First-principles data

Fe2Ni(0001) slab (P-3m1), t_film = 4.9 Å
functional: EAM (force field)
E_surf: 1.88 J/m2

LaPd2Ge2(1 0 0) slab (I4/mmm), t_film = 4.4 Å
functional: DFT-PBE
E_surf: 1.07 J/m2

CsMn2P2 (I4/mmm), (101) surface, 3.6 Å film
functional: revPBE
remark: doubtful: it includes the strain energy of another functional's geometry
E_surf: 0.71 J/m2

WCr2Si6(0 0 1) slab (C222), t_film = 19.2 Å
functional: MACE-MPA-0 (machine-learned potential)
E_surf: 1.75 J/m2

chalcopyrite CdGeAs2(1 1 0) slab, t_film = 8.4 Å
functional: DFT-r2SCAN
remark: doubtful: it includes the strain energy of another functional's geometry
E_surf: 0.57 J/m2

Zn2SSe (P3m1), (11-20) surface, 5.8 Å film
functional: DFT-PBEsol
E_surf: 0.43 J/m2

α-cristobalite GeO2(0 0 1) slab (P41212), t_film = 9.1 Å
functional: DFT-PBEsol
remark: doubtful: it includes the strain energy of another functional's geometry
E_surf: 1.53 J/m2

Cs2O6BrCl (Cm), (010) surface, 6.4 Å film
functional: PBE+D4
remark: doubtful: it includes the strain energy of another functional's geometry
E_surf: 0.24 J/m2

ScInAlN3(11-20) slab (P3m1), t_film = 9.4 Å
functional: PW91
remark: doubtful: it includes the strain energy of another functional's geometry
E_surf: 2.03 J/m2

B1 PbSe(1 1 0) slab, t_film = 11.0 Å
functional: revTPSS
remark: doubtful: it includes the strain energy of another functional's geometry
E_surf: 0.48 J/m2

SrNi2Ge2(1 0 0) slab (I4/mmm), t_film = 12.4 Å
functional: DFT-PBEsol
E_surf: 1.20 J/m2

Sc3InAlN5(0 1 0) slab (Cm), t_film = 8.9 Å
functional: DFT-PBEsol
E_surf: 1.13 J/m2

osbornite (TiN), (1 1 0) slab, t_film = 7.5 Å
functional: DFT (LDA)
E_surf: 3.37 J/m2

WMo2Si6 (C222), (001) surface, 13.2 Å film
functional: DFT-PBE
remark: doubtful: it includes the strain energy of another functional's geometry
E_surf: 1.96 J/m2

wurtzite AlAs(11-20) slab (P63mc), t_film = 8.0 Å
functional: DFT-PBEsol
E_surf: 0.72 J/m2

In2AlNP2(11-20) slab (P3m1), t_film = 7.7 Å
functional: DFT-r2SCAN
E_surf: 0.74 J/m2

PtPdSi2(0 1 0) slab (Pmc21), t_film = 12.0 Å
functional: r2SCAN+SOC
E_surf: 2.12 J/m2

Pt2Ni3 (C2/m), (001) surface, 12.4 Å film
functional: DFT-PBEsol
E_surf: 2.48 J/m2

NaNO2 (Imm2), (010) surface, 13.5 Å film
functional: MS2
remark: doubtful: it includes the strain energy of another functional's geometry
E_surf: 0.40 J/m2

MoPAs (Cmc21), (010) surface, 11.6 Å film
functional: PET-OMat-S (machine-learned potential)
E_surf: 0.83 J/m2

GeSi2N4(0 1 0) slab (P21/m), t_film = 7.4 Å
functional: PET-OMAD-S (machine-learned potential)
E_surf: 2.55 J/m2

Ga2AlP2As (Cm), (010) surface, 5.9 Å film
functional: DFT-PBEsol
E_surf: 0.90 J/m2

NaCl-type YS(0 0 1) slab, t_film = 16.4 Å
functional: DFT-r2SCAN
E_surf: 0.68 J/m2

Zn4SSe2Te (P3m1), (11-20) surface, 6.1 Å film
functional: DFT-PBEsol
remark: doubtful: it includes the strain energy of another functional's geometry
E_surf: 0.40 J/m2